Computed values

Eu2SiO3Cl2 (I4/m); r2SCAN; ∂Eg/∂p: -13.5 meV/GPa; theoretical hydrostatic deformation potential of the gap (dE_g/dlnV): 0.85 eV; theoretical rate of change of the minimum vertical gap with the natural logarithm of volume: 0.84 eV; normalized volume derivative of the magnetic moment, (V/M)(dM/dV): 0.01; bulk modulus under hydrostatic loading: 62.9 GPa
orthorhombic ZnPd₂Ba (#59); r2SCAN; ε2^inter(0.5 eV): 44; ε2^inter(0.75 eV): 28; ε2^inter(1 eV): 19; ε2^inter(1.25 eV): 14; ε2^inter(1.5 eV): 19; ε2^inter(2 eV): 11
monoclinic C₅H₈N₁₀ (#4); r²SCAN+rVV10 shifted to the HSE06 gap; E_onset (direct absorption, α = 1/μm): 4.64 eV; theoretical absorption edge offset above Eg: 0.01 eV; E_onset (direct absorption, α = 10/μm): 5.21 eV; absorption coefficient at 589 nm from direct transitions: 0.00 per μm; maximum theoretical PV efficiency for a 0.5-micrometer-thick absorber (direct absorption only): 0.0 %
monoclinic Pd₈Ti₂Mg (#12); r2SCAN; bulk resistivity times mean free path along the axis where the product is largest: 21.6 ×10⁻¹⁶ Ω m²
FeC4O4·2H2O (R-3); HSE06; theoretical VBM–CBM gap: 2.95 eV
tetragonal Ni₉Fe₂Ta (#123); r2SCAN; normalized volume derivative of the magnetic moment, (V/M)(dM/dV): 0.51; bulk modulus under hydrostatic loading: 221 GPa
triclinic C₁₆H₁₀Br₂O₃ (#2); r²SCAN+rVV10; Bader partial charge averaged over C sites: 0.18 e; Bader partial charge averaged over H sites: 0.08 e; Bader partial charge averaged over O sites: -1.19 e; Bader partial charge averaged over Br sites: -0.02 e
K4Cm2(CO3)3F4 (C2); r2SCAN; electron occupation of the 3p subshell per potassium atom: 6.0; normalized first moment of the occupied K 3p projected density of states about the VBM: -12.01 eV; number of electrons in occupied 6d states per curium atom: 1.0; ε_6d − E_VBM (Cm, occupied states): -3.97 eV; number of electrons in occupied 5f states per curium atom: 7.1; ε_5f − E_VBM (Cm, occupied states): -0.82 eV